the reaction Al(C2H5)3Cl* + ZrCl3* → Al(C2H5)2Cl* + Zr(C2H5)Cl3* on Al-terminated D023-ZrAl3(110) by optB88-vdW//rev-vdW-DF2 (remark: the same calculation in rev-vdW-DF2 missed its lab check; the saddle is only one stage's, and another may be higher; DFT didn't follow the whole path) => activation energy relative to the separately adsorbed reactants 0.27 eV
elementary step cyclo[CH(O)CHCHCH₂CHCH]* + O* -> cyclo[CH(O)CHCHCHCHCH]* + OH* on the Rh(100) surface by RPBE//rev-vdW-DF2 => activation energy relative to the separately adsorbed reactants 0.98 eV